2H-tungsten(IV) sulfide, interstitial H atom next to Ta incorporated on the W sublattice, 2H, lattice fixed at experiment, q = 0, C2v
functional: r2SCAN
mean separation of the defect's hydrogen atom from 2 neighbouring tungsten atoms: 1.832 Å
total spin magnetic moment: 0 μB